Al2Li2S6Si [Cc], on the lattice of Li2Ga2SiS6
functional: HSE06 hybrid DFT
mean NN distance: 2.238 Å
average nearest-neighbor distance at the 4-coordinate Al site: 2.284 Å

36H-SiC [P3m1], +2.25% shear strain between [0001] and [11-20]
functional: HSE06 hybrid DFT
mean NN distance: 1.875 Å
smallest first-neighbour distance of carbon: 1.875 Å
longest C bond length in the first coordination shell: 1.891 Å

ZrAl3-type InPd3 [I4/mmm], +1.5% uniaxial strain along [001], other dimensions held
functional: r2SCAN meta-GGA
mean NN distance: 2.817 Å
smallest first-neighbour distance of indium: 2.823 Å
longest In bond length in the first coordination shell: 2.891 Å

magnesium cadmium silicide Mg7CdSi4 [P-43m], +1.5% shear strain between [110] and [001]
functional: r2SCAN meta-GGA
mean NN distance: 2.722 Å
smallest first-neighbour distance of silicon: 2.702 Å
longest Si bond length in the first coordination shell: 2.784 Å

TlPtPO6 [P312], on the lattice of TlPtAsO6
functional: r2SCAN meta-GGA
mean NN distance: 1.841 Å
average nearest-neighbor distance at the 6-coordinate P site: 1.742 Å

I4Te [I41/amd], +2.25% uniaxial strain along [001], other dimensions held
functional: r2SCAN+D3(BJ)
mean NN distance: 2.872 Å
smallest first-neighbour distance of tellurium: 2.775 Å
longest Te bond length in the first coordination shell: 2.787 Å

C6H8Cl6Cu2N4 [P-1], -2.4% biaxial strain in the (001) plane, other dimensions held
functional: r2SCAN+D3(BJ)
remark: not the ground state
mean NN distance: 1.418 Å
smallest first-neighbour distance of chlorine: 1.990 Å
longest Cl bond length in the first coordination shell: 2.637 Å

F2O2Pd [P-1], +2.4% biaxial strain in the (100) plane, other dimensions held
functional: r2SCAN+D3(BJ)
mean NN distance: 1.716 Å
smallest first-neighbour distance of oxygen: 1.290 Å
longest O bond length in the first coordination shell: 1.290 Å

NaO4Rb2Sb [I-4], on the lattice of K2NaSbO4
functional: DFT (PBEsol)
mean NN distance: 2.163 Å
average nearest-neighbor distance at the 4-coordinate Rb site: 2.807 Å

Sr-Ni-In compound SrNiIn [Pnma], on the lattice of SrPtIn
functional: r2SCAN meta-GGA
mean NN distance: 2.868 Å
average nearest-neighbor distance at the 9-coordinate Ni site: 3.061 Å

GeSeSnTe [Pm], +3% biaxial strain in the (001) plane, other dimensions held
functional: r2SCAN+rVV10
mean NN distance: 2.710 Å
smallest first-neighbour distance of germanium: 2.522 Å
longest Ge bond length in the first coordination shell: 2.793 Å

Cd4Sb2Se [I4/mmm], on the lattice of Cd4Sb2S
functional: r2SCAN meta-GGA
mean NN distance: 2.645 Å
average nearest-neighbor distance at the 6-coordinate Se site: 2.633 Å

Ir-Cu-Ga compound IrCu12Ga3 [P4/mmm], on the lattice of IrNi12Ga3
functional: DFT (PBEsol)
mean NN distance: 2.483 Å
average nearest-neighbor distance at the 12-coordinate Cu site: 2.508 Å

Sr-Au-Sn compound SrAuSn2 [Cmcm], +2% uniaxial strain along [100], other dimensions held
functional: r2SCAN meta-GGA
mean NN distance: 2.945 Å
smallest first-neighbour distance of gold: 2.686 Å
longest Au bond length in the first coordination shell: 2.856 Å

calcium yttrium zirconium oxide CaY2ZrO6 [R3], +2.25% shear strain between [0001] and [11-20]
functional: HSE06 hybrid DFT
mean NN distance: 2.150 Å
smallest first-neighbour distance of calcium: 2.278 Å
longest Ca bond length in the first coordination shell: 2.509 Å

titanium indium gallium carbide Ti4InGaC2 [R-3m], on the lattice of Hf4InGaC2
functional: r2SCAN meta-GGA
mean NN distance: 2.429 Å
average nearest-neighbor distance at the 3-coordinate Ti site: 2.199 Å

barium lutetium tungsten oxide Ba2LuWO6 [C2/m], on the lattice of Ca2LuWO6
functional: DFT (PBEsol)
mean NN distance: 2.088 Å
average nearest-neighbor distance at the 5-coordinate Ba site: 2.750 Å

tantalum vanadium carbide TaV2C2 [P63/mmc], on the lattice of TaTi2C2
functional: DFT (PBEsol)
mean NN distance: 2.089 Å
average nearest-neighbor distance at the 3-coordinate V site: 2.045 Å

Nb6Cu7 [R-3m], on the lattice of Nb6Pt7
functional: r2SCAN meta-GGA
mean NN distance: 2.655 Å
average Cu-site bond length (first coordination sphere): 2.795 Å

D1a Ni4W, on the lattice of MnNi4
functional: DFT (PBEsol)
mean NN distance: 2.454 Å
average nearest-neighbor distance at the 12-coordinate W site: 2.484 Å

lutetium nickel silicide LuNiSi [I41md], on the lattice of CeNiSi
functional: DFT (PBEsol)
mean NN distance: 2.538 Å
average nearest-neighbor distance at the 12-coordinate Lu site: 3.036 Å

hafnium nitride Hf2N [I41/amd], +2.4% uniaxial strain along [110], other dimensions held
functional: r2SCAN meta-GGA
mean NN distance: 2.208 Å
smallest first-neighbour distance of hafnium: 2.208 Å
longest Hf bond length in the first coordination shell: 2.254 Å

I3Ni3Sb [Pm], on the lattice of Zn3SbI3
functional: r2SCAN meta-GGA
mean NN distance: 2.599 Å
average nearest-neighbor distance at the 4-coordinate Ni site: 2.635 Å

titanium germanide TiGe2 [Pnma], on the lattice of WGe2
functional: r2SCAN meta-GGA
mean NN distance: 2.568 Å
average nearest-neighbor distance at the 9-coordinate Ti site: 2.696 Å

SrCu2O2 [I41/amd], on the lattice of BaCu2O2
functional: DFT (PBEsol)
mean NN distance: 1.992 Å
average nearest-neighbor distance at the 6-coordinate Sr site: 2.739 Å

Ti-Fe-Pd compound Ti2FePd9 [P4/mmm], +1.5% shear strain between [001] and [100]
functional: DFT (PBEsol)
mean NN distance: 2.695 Å
smallest first-neighbour distance of palladium: 2.676 Å
longest Pd bond length in the first coordination shell: 2.781 Å

BaFeO8S2 [P-3m1], +1.5% uniaxial strain along [0001], other dimensions held
functional: HSE06 hybrid DFT
mean NN distance: 1.644 Å
smallest first-neighbour distance of barium: 2.899 Å
longest Ba bond length in the first coordination shell: 3.050 Å

Al3AsInP2Sb [Cm], +2% biaxial strain in the (100) plane, other dimensions held
functional: HSE06 hybrid DFT
mean NN distance: 2.458 Å
smallest first-neighbour distance of arsenic: 2.480 Å
longest As bond length in the first coordination shell: 2.509 Å

Ga2Li2S6Si [Cc], on the lattice of Li2In2SiS6
functional: HSE06 hybrid DFT
mean NN distance: 2.266 Å
average nearest-neighbor distance at the 4-coordinate Ga site: 2.335 Å

rubidium iridium bromide Rb2IrBr5 [P4/mmm], on the lattice of Cs2IrBr5
functional: r2SCAN meta-GGA
mean NN distance: 2.828 Å
average nearest-neighbor distance at the 10-coordinate Rb site: 3.766 Å

Ru5Co2 [C2/m], spins 120° spiral
functional: DFT (PBEsol)
mean NN distance: 2.558 Å

La2YO2 [I4/mmm], +3.6% uniaxial strain along [100], other dimensions held
functional: r2SCAN meta-GGA
mean NN distance: 2.700 Å
smallest first-neighbour distance of yttrium: 4.052 Å
longest Y bond length in the first coordination shell: 4.401 Å